{"compound": "Co single atom + V_S(top) in free-standing 1T-ZrS2 monolayer", "method": "RPBE on r²SCAN+rVV10 geometries", "remark": "the same calculation in r2SCAN+rVV10 missed its lab check", "binding energy (at its deepest site, against the free atom, positive if bound) [eV]": 4.11, "energy relative to the free atom (at the transition state for passing through) [eV]": -1.67, "energy relative to an adatom on the pristine sheet (at its deepest site) [eV]": -0.75, "energy relative to an adatom on the pristine sheet (at the transition state for passing through) [eV]": 1.69}
{"compound": "one Fe atom on suspended single-layer 1H-MoS2 with a pair of neighbouring V_S in the upper face", "method": "RPBE on r²SCAN+rVV10 geometries", "remark": "the same calculation in r2SCAN+rVV10 missed its lab check", "binding energy (at its deepest site, against the free atom, positive if bound) [eV]": 3.34, "energy relative to the free atom (at the transition state for passing through) [eV]": -0.46, "energy relative to an adatom on the pristine sheet (at its deepest site) [eV]": -1.77, "energy relative to an adatom on the pristine sheet (at the transition state for passing through) [eV]": 1.11}
{"compound": "one Pt atom on free-standing monolayer h-BN with a four-atom hole (one B and its three neighbours)", "method": "r²SCAN+rVV10", "remark": "this method missed its lab check", "binding energy (at its deepest site, against the free atom, positive if bound) [eV]": 6.31, "energy relative to bulk Pt (at its deepest site) [eV]": -0.20, "energy relative to an adatom on the pristine sheet (at its deepest site) [eV]": -4.61}
{"compound": "one Al atom on free-standing graphene with a four-atom hole (one C and its three neighbours)", "method": "HSE06+rVV10 on r²SCAN+rVV10 geometries", "remark": "the same calculation in r2SCAN+rVV10 missed its lab check", "binding energy (at its deepest site, against the free atom, positive if bound) [eV]": 2.77, "energy relative to the free atom (at the transition state for passing through) [eV]": -1.92, "energy relative to an adatom on the pristine sheet (at its deepest site) [eV]": -1.63, "energy relative to an adatom on the pristine sheet (at the transition state for passing through) [eV]": -0.78}
{"compound": "one Rh atom on free-standing nanoporous graphene with a pore made by removing one carbon hexagon, its 6 rim atoms replaced by O", "method": "r²SCAN+rVV10", "remark": "this method missed its lab check", "binding energy (at its deepest site, against the free atom, positive if bound) [eV]": 1.82, "energy relative to the free atom (at the transition state for passing through) [eV]": -0.28, "energy relative to bulk Rh (at its deepest site) [eV]": 3.97, "energy relative to bulk Rh (at the transition state for passing through) [eV]": 5.51, "energy relative to an adatom on the pristine sheet (at its deepest site) [eV]": -0.43, "energy relative to an adatom on the pristine sheet (at the transition state for passing through) [eV]": 1.11}
{"compound": "copper (Cu)", "space_group": "Fm-3m", "system": "interstitial boron atom paired with a substitutional fluorine atom on the copper site, 108-atom host supercell, defects separated by 1.42 Å, no host atom adjacent to both, 4 copper atoms next to the boron", "method": "PBEsol on rescaled r²SCAN geometries", "remark": "not checked against measurements; the lone B has another site of nearly the same energy; the interaction reaches far, so further shells and periodic images may matter", "binding energy (positive if they attract) [eV]": 1.094}
{"compound": "one Ga atom on free-standing graphene with a six-atom hole (one ring) whose 6 rim atoms are replaced by O", "method": "r²SCAN+rVV10", "remark": "this method missed its lab check", "binding energy (at its deepest site, against the free atom, positive if bound) [eV]": 1.03, "energy relative to bulk Ga (at its deepest site) [eV]": 2.00, "energy relative to an adatom on the pristine sheet (at its deepest site) [eV]": -0.05}
{"compound": "Al adatom on free-standing 1H-MoSe2 monolayer with a Mo monovacancy", "method": "RPBE on r²SCAN+rVV10 geometries", "remark": "the same calculation in r2SCAN+rVV10 missed its lab check", "binding energy (at its deepest site, against the free atom, positive if bound) [eV]": 6.04, "energy relative to an adatom on the pristine sheet (at its deepest site) [eV]": -5.26}